Computed values

r2SCAN meta-GGA predicts that LiFe$_{2}$OF$_{5}$ (Pc) has a largest local magnetic moment (spin contribution) of 4.130 Bohr magnetons.

PET-MAD-S 1.6 (machine-learned potential) gives MgCuF$_{3}$ (P2/m) a formation energy of -2.7 eV/atom.

MACE-MPA-0 (machine-learned potential) predicts that KInP2S7 (C2) (+3% biaxial strain in the (010) plane) has a strain energy of 5.291 meV/atom and an average in-plane stress (tensile positive) of 1.015 GPa.

PET-MAD-S 1.6+D3(BJ) (machine-learned potential) predicts that AgPO$_{3}$ (Fd$\bar{3}$m) has a lowest optical phonon frequency at Γ (imaginary shown as negative) of -76.65 1/cm.

DFT (PBEsol) predicts that YInSc$_{5}$N$_{7}$ (Cm) (+1% (001) biaxial strain) has a strain energy of 2.895 meV/atom and an average in-plane stress (tensile positive) of 4.035 GPa.

DFT (PBE) gives Cu$_{2}$ScAlO$_{4}$ (C2/m) a calculated band gap E$_{g}$ of 1.9 eV.

SevenNet-0 (machine-learned potential) gives ordered PbZr$_{0.5}$Ti$_{0.5}$O$_{3}$ (Pmm2) (under biaxial strain of +4.5% in the (001) plane, other dimensions fixed) (remark: doubtful: the cells may differ in a second way, such as a distortion that only some of them made, so their differences needn't come from the stated change) a strain energy of 40.23 meV/atom.

DFT (PBEsol) gives Zn$_{2}$HgS$_{2}$Te (P3m1) an elastic stiffness c44 of 11.67 GPa, a ν (Hill average) of 0.372, a polycrystalline longitudinal sound velocity of 3.622 km s⁻¹, a polycrystalline shear wave velocity of 1.637 km s⁻¹ and a Debye temperature from elastic constants of 191.1 K.